Task: estimate the r²SCAN + Boltzmann transport with a constant mean free path result for Ba<sub>5</sub>Ga<sub>5</sub>Sn (P-6m2) (structure optimized with r2SCAN) (remark: this method missed its lab check; may not be converged).
Answer: apparent carrier density 1/(e·abs(⟨R<sub>H</sub>⟩)) at 295 K 0.709 ×10²² cm⁻³ and Hall mobility per nm of mean free path at 295 K 2.30 cm² V⁻¹ s⁻¹

Q: What does HSE06 + Boltzmann transport with a constant mean free path give for SrNi2Sb2 (I4/mmm) (r2SCAN structure) (remark: the same calculation in r2SCAN missed its lab check)?
A: The apparent carrier density 1/(e·abs(⟨R<sub>H</sub>⟩)) at 295 K is 6.60 ×10²² cm⁻³ and the Hall mobility per nm of mean free path at 295 K is 0.657 cm² V⁻¹ s⁻¹.

Q: What does HSE06 + Boltzmann transport with a constant mean free path give for Lu3Ni2Ge3 (Cmcm) (r2SCAN structure, axes a < b < c) (remark: the same calculation in r2SCAN missed its lab check; so anisotropic that a polycrystal's value can lie far from the mean)?
A: The apparent carrier density 1/(e·abs(⟨R<sub>H</sub>⟩)) at 295 K is 1.16 ×10²² cm⁻³ and the Hall mobility per nm of mean free path at 295 K is 1.81 cm² V⁻¹ s⁻¹.

Q: What does PBEsol + Boltzmann transport with a constant mean free path give for Ga<sub>9</sub>Rh<sub>2</sub> (P2<sub>1</sub>/c) (r2SCAN cell and atomic positions, with c > a > b) (remark: the same calculation in r2SCAN missed its lab check)?
A: The apparent carrier density 1/(e·abs(⟨R<sub>H</sub>⟩)) at 295 K is 5.26 ×10²² cm⁻³ and the Hall mobility per nm of mean free path at 295 K is 0.473 cm² V⁻¹ s⁻¹.